Computed values

elementary step CH3CH(CH3)NCHCHNH* → CH3CH(CH3)NCHCHN* + H* at the Ni/Si-terminated (111) surface of NiSi by rev-vdW-DF2 (remark: not checked against measurements; the surface itself rearranges) → reaction energy (each species adsorbed separately) 0.16 eV
erbium-doped HfO2, monoclinic P21/c polymorph, 6.25% cation-site substitution, 1.56% of O sites vacant as compensation, polar-phase (001) in-plane lattice, ε_∥ = 0%, this phase in its lowest-energy epitaxial orientation, single quasirandom Hf30Er2O63 supercell by DFT-PBEsol (remark: not checked against measurements) → shortest edge of the pseudocubic cell 5.032 Å, middle edge of the pseudocubic cell 5.240 Å, longest edge of the pseudocubic cell 5.287 Å